Simulation summary

compound  space group  system  functional  remark  mean electron effective mass [electron masses]
GeSi₃O₈  C2, no. 5  (001) plane strained biaxially by +1.2%  SCAN  -  0.59
Pb₂TiSnO₆ (lead titanium tin oxide)  Pmm2, no. 25  +1.5% biaxial strain parallel to (010), zero out-of-plane strain  vdW-DF-cx  -  0.60
Cu2In2SeS3  C2  -  r²SCAN+D3(BJ)-ATM  -  0.07
AgBiO₂ (silver bismuth oxide)  P4mm, no. 99  -  r²SCAN+rVV10  doubtful: the gap is so narrow that the bands may be inverted  0.46